| compound | case | method | remark | result |
|---|---|---|---|---|
| bare monoclinic HfO2(-111) | C atom (in C4H10Ga; bonded to 2 H, C and Ga; one of 2 alike) of the adsorbed product of the step GaEt3 → GaEt2* + Et*, coverage 0.76 per nm² | r2SCAN ΔSCF on r2SCAN+rVV10 geometries | its lab check passed, but had no case like this; the product may have lower forms | E$_{B}$(C 1s) (adsorbate-free surface E$_{vac}$ = 0, calibrated to one experimental line) 289.02 eV |
| SiH$_{2}$Cl$_{2}$ on unterminated Ge(111)-(2×2) adatom/rest-atom surface | molecular adsorbate, areal density 0.60 nm⁻² | rev-vdW-DF2//r2SCAN+rVV10 | the same calculation in r2SCAN+rVV10 missed its lab check; at best metastable, as a reacted form is lower in r2SCAN+rVV10 | ΔE$_{ads}$ (negative means binding) -0.37 eV |
| SiGe cluster model Ge(SiH$_{3}$)$_{2}$(OH)-H undergoing Ge-H oxidation by aqueous HO$_{2}$⁻ | 3 additional explicit water molecules, 1 M etchant, single-step oxidation | ωB97M-V/SMD//B3LYP-D4 | this method missed its lab check; probably too high, as this functional overestimates saddles with a long O-O bond | electronic energy of the transition state relative to the separated reactants (Ge-O forms, H-O forms, Ge-H breaks, O-O breaks and H transfer) 60.1 kJ/mol |
| ZrF$_{4}$ (β polymorph), ($\bar{1}$11) surface | ligand transfer F* + TiCl4 → Cl* + TiFCl3, which hands Cl to a top Zr atom (originally bonded to 6 F), 1.80 nm² supercell | r2SCAN+rVV10 | - | ZPE correction to the activation energy from the adsorbed state 0.01 eV; zero-point correction to the apparent activation barrier, measured from the separated reactants 0.02 eV; ZPE correction to the adsorption energy before reaction 0.01 eV; reaction ZPE change, ΔZPE_rxn (separated products minus separated reactants) 0.00 eV |